DFT results

Task: estimate the r²SCAN+rVV10 result for Cu_i in Mg5Sc10Se3Te21Zr2 (space group P3m1, no. 156) (remark: in a cell of 41 atoms, may include the filling of a band).
Answer: binding energy of one added Cu atom -0.18 eV

Q: What does DFT (r2SCAN) give for Cu_i in AlCrO7V (space group P-1, no. 2)?
A: The binding energy of one added Cu atom is -0.23 eV, the volume that one added Cu atom takes up is -0.2 Å³ and the change of the cell's net moment with one Cu atom added is 1 μB.

Task: estimate the DFT (r2SCAN) result for Cu_i in Cr2O12TiZr2 (space group P-1, no. 2).
Answer: binding energy of one added Cu atom -0.20 eV, volume that one added Cu atom takes up -1.5 Å³ and change of the cell's net moment with one Cu atom added 1 μB

Q: What does DFT (r2SCAN) give for Cu_i in Bi2CaO6 (space group Pnma, no. 62) (remark: may include the filling of a band)?
A: The binding energy of one added Cu atom is 0.30 eV.

Q: What does r²SCAN+rVV10 give for Cu_i in HgLi2PbTe4 (space group I-42m, no. 121) (remark: with one Li atom pushed out of its site, may include the filling of a band)?
A: The binding energy of one added Cu atom is 0.23 eV.

Q: What does DFT (r2SCAN) give for interstitial Cu in wurtzite InN (space group P63mc)?
A: The binding energy of one added Cu atom is -2.63 eV, the volume that one added Cu atom takes up is 12.6 Å³ and the change of the cell's net moment with one Cu atom added is 0.00 μB.

Q: What does DFT (r2SCAN) give for Cu_i in ordered W0.5Mo0.5O3 (space group P21, no. 4) (remark: may include the filling of a band)?
A: The binding energy of one added Cu atom is -0.34 eV.